DFT results

[r²SCAN+rVV10] hydroxylated monoclinic ZrO2(001), with 7.5 bridging OH per nm², surface O atom (bonded to 2 Zr, and to Ta of the adsorbate; level with the adsorbate-free surface's top heavy atom; one of 2 alike) beside the adsorbed product of the step O-H* + Ta(NMe2)5 → O-Ta(NMe2)4* + HNMe2, coverage 0.93 per nm² (remark: the product may have lower forms): minimum bond distance r_min(O–Zr) = 2.19 angstrom, longest O-Zr bond distance = 2.22 angstrom, distance from surface O to the bonded Ta atom of the adsorbate = 2.01 angstrom